{"compound": "monoclinic HfO2", "system": "Br_O center, on the O site with 3 Hf neighbours at a mean 2.08 Å, net spin 0 μB at charge +3 and 1 μB at charge +2", "method": "r²SCAN", "remark": "it has rearranged away from the named sites; one charge is never the lowest (negative U); such values missed their lab check", "energy of the effective phonon mode at charge +3, 1D configuration coordinate for the +3/+2 transition [meV]": 22, "E(q = +2, Req of q = +3) − E(q = +2, Req of q = +2) [eV]": 2.62, "Huang–Rhys factor in charge state +2, starting from the geometry of charge state +3": 130, "energy of the effective phonon mode at charge +2, 1D configuration coordinate for the +3/+2 transition [meV]": 19, "emission bandwidth at 0 K for electron capture by a center of charge +3 [eV]": 0.68}
{"compound": "BaTiO3 (perovskite, 8 f.u. cell, 3 Ca in place of Ba)", "system": "one quasi-random cell, stress-free, space group Pmm2, pseudocubic axes a ≤ b ≤ c, single domain at 0 K and fixed strain", "method": "r2SCAN+rVV10 with PBEsol's Born charges and ε∞", "remark": "this method missed its lab check; the perovskite cell's tilts and polarity may come from its cation order; the cell is polar, so this may be a frozen ferroelectric's response", "effective dielectric constant along the a axis over a ±1 MV/cm field range": 144, "change in a-axis polarization from 0 to 1 MV/cm [μC/cm2]": 12.65, "energy storage density at 1 MV/cm along the a axis [J/cm³]": 5.44}